Computed values

formula, case, method, remark, "integral reaction energy at this coverage, averaged from zero coverage [eV]"
4H-SiC(000-1):H (one H per top C atom) following adsorption of 6.1 HF per square nanometre, "reaction HF(g) → HF(surface, split or whole), A = 0.98 nm² per surface cell", (RPA+rSE)@PBEsol//r2SCAN+rVV10, "r2SCAN+rVV10 missed its lab check on metals; a rebuilt layer, which a real surface needn't reach; on the hexagonally stacked one of this polytype's two terraces", -1.31
"GaN(10-10) with one F on each top Ga and one H on each top N, after 3.0 N per nm² are each replaced by 3 F", "reaction N(surface) + 3/2 F2(g) → 3 F(surface) + 1/2 N2(g), A = 0.99 nm² per surface cell", r2SCAN+rVV10, "not checked against measurements; a rebuilt layer, which a real surface needn't reach", -9.21